Simulation summary

* beta-Ga2O3, molybdenum replacing gallium (MoGa), on Ga bonded to 6 O at 2.00 Å on average, magnetization 0 μB per cell at charge +3 and 1 μB per cell at charge +2, not the lowest-energy form at charge +3: HSE06 (remark: such values missed their lab check) emission FWHM at 0 K for electron capture in charge state +3 0.53 eV
* bare bixbyite In2O3(111), intact adsorbed HfCp(NMe2)3, coverage 0.56 per nm²: r2SCAN on r2SCAN+rVV10 geometries (remark: at best metastable, as a reacted form is lower) adsorbate-induced vacuum level shift relative to the adsorbate-free surface -0.71 eV
* cubic Y2O3 (space group Ia-3), vacancy of O next to a vacancy of Y, charge -2, spin 1/2, on the Y site with 6 O at a mean 2.28 Å, about C1 symmetry, nucleus: Y with 5 O at 2.20 to 2.35 Å, with the most spin: DD-PBE0 on HSE06 geometries (remark: hardly checked against measurements for such a metal; the orbital term is left out, and may be large; the isotropic part lacks core polarization) ⁸⁹Y isotropic hyperfine coupling constant -98.0 MHz, anisotropic ⁸⁹Y hyperfine parameter b (A∥ = a + 2b) -5.41 MHz
* hydroxylated α-Al2O3(0001) with 15.3 bridging OH per nm², reaction O-H* + LaCp3 → O-La(C5H5)2* + CpH (first ligand exchange), simulation box cross-sectional area: 1.37 nm2: rev-vdW-DF2//r2SCAN+rVV10 (remark: not checked against measurements) ΔE from infinitely separated reactants to infinitely separated products -0.60 eV, reaction energy from isolated reactants to adsorbed products (before desorption) -0.98 eV, desorption energy of the gas-phase product 0.37 eV
* β-Si3N4(0001) functionalized with OH at 6.0/nm² and NH at 6.0/nm², band of the N-H stretch of hydrogen-bonded NH bonded to two Si (2 modes per cell) at the reacting site before the step O-H* + HfCl4 → O-HfCl3* + HCl, computational cell 1.5 nm² in area: HSE06-D3(BJ) (remark: not checked against measurements) out-of-plane IR intensity per cell 22 km/mol
* diffusion of the interstitial F along the (011) twin boundary in C54 TiSi2, with a the shortest axis and c the longest: r²SCAN (remark: not checked against measurements; some host atoms leave their sites in the lowest form) minimum migration barrier over directions, relative to the bulk value 0.87 eV, migration barrier in the easiest direction minus the bulk's, plus the segregation energy -0.24 eV
* 3C-SiC, complex of boron replacing silicon and aluminum replacing silicon (BSi–AlSi), polytype 3C, total charge Q = -1, local symmetry Cs: r²SCAN average distance between the defect B atom and 3 neighboring C atoms 1.716 Å, total spin magnetic moment 1 μB
* HF2⁻-mediated Si–O bond breaking with NH4⁺ participation in the SiO2 model compound Si(OSiH3)2(OH)-OH in water, associative reaction path, 1 M etchant as a preformed complex, 3 added explicit waters: ωB97M-V/SMD//B3LYP-D4 (remark: this method missed its lab check) relative Gibbs energy of TS3 (Si-O scission, 25 °C, separated reactants = 0) 33.5 kJ mol⁻¹, G(product complex) − G(separated reactants) at 25 °C 13.1 kJ mol⁻¹
* c-BN:Be (F-43m) with Be_B on 6.25% of B sites, 5.3×10²¹ cm⁻³, periodically repeated neutral dopants, lattice constants fixed at the undoped r2SCAN values, no SOC: r²SCAN (remark: not checked against measurements) valence band maximum minus Fermi energy for the pristine crystal with an equal number of holes in the rigid-band picture 0.505 eV, rigid-band density of states at the Fermi level of the undoped host at the same hole concentration 1.6e+22 per eV per cm³
* initially bare monoclinic HfO2(-111), then modified (O replaced by 2 Cl: 3.1 per nm²), recoil ejection of HfCl from the surface, kick along the outward normal to the group HfCl as a whole with ligands that it shared with its neighbours, which has 4 Hf-O, 1 Hf-Cl and 1 Cl-Hf bonds to the surface and whose Hf lies 2.33 Å below the highest atom, 1.31 nm² cell at 0 K: RPBE on r2SCAN geometries (remark: not checked against measurements) neutral HfCl removal energy at frozen geometry 17.18 eV
* (2×2) reconstruction of clean GaAs(111)A, neutral Bi atom on As's site, slab model with a 1.66 nm² lateral cell: r2SCAN+rVV10 mean length of the Bi atom's bonds to the host (in the second atomic layer (a fourfold site)) 2.72 Å, mean length of the Bi atom's bonds to the host (in the second atomic layer (a threefold site)) 2.98 Å, mean Bi–host nearest-neighbor distance in the fourth atomic layer 2.67 Å, mean bond length ⟨d(Bi–host)⟩ for Bi at a site in the 6th atomic layer 2.64 Å
* Si(100)-(2×1), with one F on each dimer atom, Ti atom (bonded to 4 N, and to F of the surface) of intact adsorbed Ti(NMe2)4, coverage 0.85 per nm²: PBEsol ΔSCF on r2SCAN+rVV10 geometries (remark: its lab check passed, but had no case like this; partly dissociated, with a bond stretched by over 18%; its calibration, in a metal, may not carry over; at best metastable, as a reacted form is lower; less sure for a transition metal in a compound) binding energy Eb of the titanium 2p3/2 level with respect to the vacuum level of the surface without adsorbates (calibrated to one measured line) 461.59 eV
* alpha-quartz GeO2 (space group P3_121, trigonal), complex of a hydrogen interstitial defect and yttrium replacing germanium (H_i–Y_Ge), q = 0, point group C1: HSE06 at r2SCAN's lattice defect bond length d_H-O from a single-k-point calculation in the 72-site supercell 0.982 Å, hydrogen–oxygen contact distance to the closest acceptor in front of the defect's H (supercell of 72 sites, single-k-point sampling) 1.93 Å
* Cl-covered Ge(111), reaction P(SiH3)3(g) + Cl* → P(SiH3)2* + SiH3Cl(g) (exchange with a surface group; the two bonds swap partners) at a surface Ge atom, slab model with a 1.25 nm² lateral cell: HSE06-D3(BJ)//r2SCAN+rVV10 with a CCSD(T) cluster correction (remark: not checked against measurements; a higher saddle may lie on the way; the saddle covers only part of the step) ΔE‡ (from the adsorbed state) 1.97 eV, apparent activation energy (TS relative to the separated reactants) 1.55 eV, activation energy of the reverse reaction starting from the adsorbed products 1.97 eV, overall activation energy, largest rise from any state to a later one, with desorption included 1.97 eV
* EtOH adsorbed on bare monoclinic ZrO2(001), intact molecule, surface coverage 0.93 nm^-2: RPBE-D3//r2SCAN+rVV10 (remark: the surface is metastable, as it has a lower form; at best metastable, as a reacted form is lower in r2SCAN+rVV10) E_slab+ads − E_slab − E_ads,free -1.29 eV
* gas-phase ligand-exchange reaction AlHF2 + SiH4 → AlH2F + SiH3F: ωB97M-V//ωB97X-D3(BJ) κ_Eckart (highest TS, 100 °C) 1, κ_Eckart (highest TS, 200 °C) 1, κ_Eckart (highest TS, 300 °C) 1, κ_Eckart (highest TS, 400 °C) 1
* Ru(acac)3(ads) → Ru(CH3C(O)CHC(CH2)O)(acac)2(ads) + H(ads) on O-precovered Ru(10-15) (5.9 O/nm²), 1.69 nm² cell, acac: acetylacetonate: rev-vdW-DF2 (remark: the layer rearranges into a higher form than its reference, and a lower one may exist; the search may have missed a lower arrangement of the layer) dTS(C-H), breaking bond 1.48 Å, ν‡ (magnitude of the imaginary frequency, fixed slab) 932 cm-1, transition-state net Bader charge of the adsorbate -0.94 e, zero-point vibrational energy correction to the forward reaction barrier -0.14 eV
* a free-standing (001) film of 6 cation layers cut from monoclinic (P21/c) ZrO2, 2×1 cell, bare, doped with 2 Y for Zr and 1 O vacancy per 54 Å² cell, dopants in the second cation layer: r2SCAN+rVV10 (remark: not checked against measurements; includes a lasting rearrangement of the host) solution energy relative to bixbyite Y2O3 and monoclinic ZrO2 -0.054 eV per Y, change in E_vac(dopant side) − E_vac(far side) due to doping -0.57 eV
* antipolar orthorhombic (Pbca) Hf0.75Zr0.25O2 with Mg on 3.12% of the cation sites and compensating vacancies on 1.56% of the O sites, stress-free, one quasi-random Hf23Zr8MgO63 cell: HSE06 on r2SCAN+rVV10 geometries (remark: not checked against measurements) calculated band-gap energy (counting any defect levels) 5.49 eV
* N–O bond cleavage in adsorbed NO on Rh(100), leaving N* and O*: harmonic transition-state theory on RPBE//rev-vdW-DF2 base-10 logarithm of the forward reaction rate constant in s⁻¹ at 200 °C 4.6, base-10 logarithm of the forward reaction rate constant in s⁻¹ at 300 °C 5.9, base-10 logarithm of the forward reaction rate constant in s⁻¹ at 400 °C 6.9, log10 of the reverse rate constant in s⁻¹ at 300 °C, per site at unit coverages 0.4
* aqueous ligand-exchange step [As(C2H4NO2)(OH)5]⁻ + C2H5NO2 = [AsO(C2H4NO2)2(OH)2]⁻ + 2 H2O, ligand, in any protonation state: glycinate: ωB97M-V/SMD//B3LYP-D4 with 12 explicit outer waters (remark: not checked against measurements, and ωB97M-V/SMD's mean absolute error on binding constants is 2.5 log units) log K at 25 °C -7.7, standard free energy of reaction (ΔG°_r, 25 °C) 43.8 kJ mol⁻¹
* clean rutile-SnO2(110) slab, C atom (in CHO2; bonded to H and 2 O) of reacted HCOOH (split into CHO2 (on Sn) and H (on O)), at a coverage of 0.78/nm²: r2SCAN ΔSCF on r2SCAN+rVV10 geometries (remark: not checked against measurements; other products may be lower) C 1s initial-state CLS relative to the C bonded to H and 2 O in the free HCOOH molecule 1.76 eV
* monoclinic ZnGaInO4 (space group P2/m, monoclinic), complex of an indium vacancy and aluminum replacing zinc (VIn–AlZn), cations ordered, In site, first shell of 6 O with mean distance 2.19 Å, m_tot = 2 μB at q = 0 and 1 μB at q = -1: DD-r2SCAN + one-dimensional multiphonon theory with HSE06 coupling (remark: one charge is never the lowest (negative U); the same atoms are lower as another defect; the spin is unsure; from an extrapolated curve; other routes probably dominate; such values missed their lab check badly, and real capture can be far faster) hole trapping cross-section at room temperature, direct multiphonon mechanism, trap charge -1 before capture 2.2e-16 cm²
* (001)-oriented SnF4 surface, reaction Sn* + 4 F* + en(g) → Sn vacancy + SnF4(en)(g) (en = ethylenediamine) at a top Sn atom (originally bonded to 6 F), periodic surface cell, 1.65 nm² in area: HSE06-D3(BJ)//r2SCAN+rVV10 (remark: not checked against measurements) overall reaction energy per atom removed 1.78 eV
* cubic BeSe (space group F-43m, cubic), shear plane (111), shear direction [11-2], remaining stresses zero: r²SCAN true (Cauchy) shear stress when sheared by 1.4% 0.65 GPa, true (Cauchy) shear stress when sheared by 3.5% 1.57 GPa, true (Cauchy) shear stress when sheared by 7% 2.95 GPa, true (Cauchy) shear stress when sheared by 10.5% 4.16 GPa, true (Cauchy) shear stress when sheared by 14% 5.19 GPa, true (Cauchy) shear stress when sheared by 17.5% 6.06 GPa
* hydroxylated anatase TiO2(001), with 4.7 terminal OH per nm², surface O atom (bonded to 2 Ti, and to Ti of the adsorbate; 1.0 Å below the adsorbate-free surface's top heavy atom) beside the adsorbed product of the step O-Ti(OMe)3* + H2O → O-Ti(OH)(OMe)2* + MeOH (earlier: Ti(OMe)4 monomer binds at O-H and loses OMe as MeOH), coverage 0.78 per nm²: HSE06 ΔSCF on r2SCAN+rVV10 geometries (remark: its lab check passed, but had no case like this; the real surface's full reconstruction is left out; the product may have lower forms) binding energy Eb of the oxygen 1s level with respect to the vacuum level of the surface without adsorbates (calibrated to one measured line) 535.36 eV, O 1s binding energy shift relative to the substrate peak -0.39 eV
* H2O2-mediated Al-N cleavage of cluster AlCl2(H2O)-NHAl(OH)2(H2O) (modelling AlN) in aqueous solution, O-O bond kept, pathway with the entering group first bound to the metal, at 1 M etchant with 3 more explicit waters: r2SCAN-D4/SMD//B3LYP-D4 (remark: this method missed its lab check; includes the metal's uptake of water; the metal may hold too few waters; forms with a further bridge, which can be much lower, were left out) complexation free energy at 25 °C (reactant complex minus separated reactants) -26.6 kJ mol⁻¹, free energy of TS1 (Al–O formation with H transfer) relative to the isolated reactants at 25 °C 5.2 kJ mol⁻¹, intermediate free energy referenced to the free reactants (bond not yet broken, entering group other than water bonded to the metal, 25 °C) -7.3 kJ mol⁻¹, ΔG(isolated reactants → transition state 2) for cleavage of the Al–N bond at 25 °C 49.8 kJ mol⁻¹, G(product complex) − G(separated reactants) at 25 °C -63.1 kJ mol⁻¹
* single silver adatom on molybdenum (110) subjected to 3% in-plane biaxial compression: transition-state theory on r2SCAN+rVV10 (remark: not checked against measurements) single-path hopping rate in the most favourable direction at 25 °C 8.2e+08 s⁻¹, single-path hopping rate in the most favourable direction at 100 °C 3.2e+09 s⁻¹, single-path hopping rate in the most favourable direction at 250 °C 1.5e+10 s⁻¹, single-path hopping rate in the most favourable direction at 400 °C 3.7e+10 s⁻¹
* ZrO2 in the monoclinic P21/c phase, Sc substituting on 3.12% of cation sites and H on 1.56% of anion sites, relaxed lattice parameters and positions (zero stress), one Zr31ScO63H SQS, no configurational averaging: r²SCAN (remark: not checked against measurements) pseudocubic short-axis length 5.156 Å, intermediate edge length of the pseudocubic cell 5.215 Å, longest pseudocubic lattice constant 5.333 Å
* amorphous oxide with a metal composition of In:Ga:Zn = 1:3:6, H atom (neighbours Zn at 1.68 Å (which has 4 O), Zn at 1.80 Å (3 O); nearest O at 2.28 and 2.40 Å; H at 1.286 Å) at two interstitial H from a split H2 (charge 0; as one H on metal and a hydroxyl; the metals nearest to either H are Zn at 1.7 Å, Zn at 1.8 Å, Ga at 2.3 Å, Zn at 2.5 Å and In at 2.7 Å): LAK on r2SCAN geometries (remark: such values missed their lab check, which had only other elements; a learned potential made the glass; the sign means little, as η is near 1) ²H quadrupole coupling C_Q (eQV_zz/h) -0.049 MHz, electric field gradient asymmetry parameter 0.88
* SiO2(0001) (α-quartz, 9.7 geminal silanols/nm²), surface O atom (bonded to H and Si, and to Ga of the adsorbate; donating an H bond to O; 0.1 Å below the adsorbate-free surface's top heavy atom) beside intact adsorbed GaCl3, at a coverage of 0.70/nm²: r2SCAN+rVV10 O-H bond distance 1.02 Å, O-Si bond distance 1.66 Å, distance from surface O to the bonded Ga atom of the adsorbate 1.99 Å, hydrogen-bond distance from the donated H to the O acceptor 1.56 Å
* Au_W in a-Ru46W28N26, site-averaged: r²SCAN (remark: not checked against measurements; a learned potential made the glass; only 2 sites gave a value) substitutional defect formation energy (bulk Au and bulk W reservoirs) 2.05 eV